First-principles data

We ran one-shot HSE06 on r2SCAN+rVV10 orbitals and geometries on an unsupported 6-cation-layer (100) slab cleaved from ferroelectric o-Hf0.5Zr0.5O2 (Pca21) (polar axis c, Hf and Zr in alternate planes, 1×2 cell, bare, doped with 1 Ge for Hf per 51 Å² cell, dopants in the outermost cation layer at the face with the lower vacuum level before doping) (remark: not checked against measurements; the doped film is only metastable) and found that its energy of solution of germanium from rutile GeO2, forming monoclinic HfO2 is -0.595 eV per Ge.